Simulation summary

r2SCAN-D4/SMD//B3LYP-D4 predicts that aqueous F⁻-assisted H2O2 oxidation of the Si-Si bond of SiH(SiH3)F-SiH3, a cluster model for silicon (extra explicit H2O: 3, etchant: 1 M and preassociated, oxidation: multistep) (remark: this method missed its lab check; no saddle was found, so a constrained structure stands in for it) has a ΔG at 25 °C from the separated reactants to the first transition state (Si–O bond formation with hydrogen transfer) of 36.7 kJ/mol.

HSE06 hybrid DFT gives a copper–lanthanum defect pair (Cu_{i}–La_{Hf}) in monoclinic hafnium oxide [P21/c] (μ_tot(q = 0) = 0 μB, μ_tot(q = -1) = 1 μB, q = 0 in a metastable atomic configuration) (remark: one charge is never the lowest (negative U); from an extrapolated curve; such values missed their lab check) a reorganisation energy λ for q = -1, starting at the q = 0 equilibrium geometry of 1.01 eV and a S (q = -1, from the q = 0 geometry) of 28.

optB88-vdW//rev-vdW-DF2 gives H2(ads) → 2 H(ads) on Rh(111) covered with 7.9 NH nm⁻² (surface cell area 1.01 nm²) (remark: the same calculation in rev-vdW-DF2 missed its lab check on clean surfaces' barriers; the layer rearranges into a higher form than its reference, and a lower one may exist; it binds differently on the clean surface) an ETS(covered) − ETS(clean), both relative to the gas phase of 0.71 eV.

HSE06 hybrid DFT gives Al on B's site next to a vacancy of N in h-BN [P63/mmc] (at the measured lattice, charge 0, spin 1/2, about C2 symmetry) a net spin magnetization summed over all Al sites of 0.12 electrons, a net spin magnetization summed over all B sites of 0.75 electrons and a net spin magnetization summed over all N sites of 0.13 electrons.